First-principles data

| compound | symmetry | system | functional | remark | result |
|---|---|---|---|---|---|
| Mn3O7Zn | R-3 | Cd at the Zn position, 1 in every 4 substituted | PBEsol+DMFT | not the ground state | largest paramagnetic-state d-shell local moment at long times 2.937 μ_B; maximum equal-time d-shell moment 3.139 μ_B |
| (001)-oriented Ge2MoO6 surface | C2/c | d_slab = 7.9 Å | PBEsol+DMFT | - | largest paramagnetic-state d-shell local moment at long times 0.885 μ_B; maximum equal-time d-shell moment 1.666 μ_B |
| BaNi2O8P2 | R-3 | Si at the P position, 1 in every 8 substituted | PBEsol+DMFT | not the ground state | largest paramagnetic-state d-shell local moment at long times 1.864 μ_B; maximum equal-time d-shell moment 1.901 μ_B |
| CrFe4Rh | F-43m | neutral Fe-on-Rh antisite defect, simulation box of 24 atoms | PBEsol+DMFT | - | largest paramagnetic-state d-shell local moment at long times 2.222 μ_B; maximum equal-time d-shell moment 2.630 μ_B |
| FeLiO6Sn2 | R3 | - | PBEsol+DMFT | - | largest paramagnetic-state d-shell local moment at long times 4.721 μ_B; maximum equal-time d-shell moment 4.747 μ_B |
| Co7Ir | Fm-3m | Cu at the Co position (next to 12 Co), 1 in every 28 substituted | PBEsol+DMFT | - | largest paramagnetic-state d-shell local moment at long times 0.856 μ_B; maximum equal-time d-shell moment 1.662 μ_B |
| (010)-oriented C4FeSc3 surface | Immm | d_slab = 4.3 Å | PBEsol+DMFT | - | largest paramagnetic-state d-shell local moment at long times 0.232 μ_B; maximum equal-time d-shell moment 1.752 μ_B; ratio of the quasiparticle effective mass to the band mass 1.118 |
| cation-ordered orthorhombic N2TiZn | - | vanadium at the Ti position, 1 in every 8 substituted | PBEsol+DMFT | - | largest paramagnetic-state d-shell local moment at long times 0.935 μ_B; maximum equal-time d-shell moment 1.675 μ_B |
| (100)-oriented DyGe2Ni2 surface | I4/mmm | d_slab = 4.0 Å | PBEsol+DMFT | - | largest paramagnetic-state d-shell local moment at long times 0.060 μ_B; maximum equal-time d-shell moment 0.988 μ_B; ratio of the quasiparticle effective mass to the band mass 1.135 |
| (10-11)-oriented Co6Si6Ti surface | P6/mmm | d_slab = 3.6 Å | PBEsol+DMFT | - | largest paramagnetic-state d-shell local moment at long times 0.549 μ_B; maximum equal-time d-shell moment 1.637 μ_B; ratio of the quasiparticle effective mass to the band mass 1.673 |
| O4ScV | Cmcm | - | PBEsol+DMFT | - | largest paramagnetic-state d-shell local moment at long times 0.017 μ_B; maximum equal-time d-shell moment 1.472 μ_B |
| AlCo4Y | P-6m2 | - | PBEsol+DMFT | - | largest paramagnetic-state d-shell local moment at long times 0.639 μ_B; maximum equal-time d-shell moment 1.574 μ_B |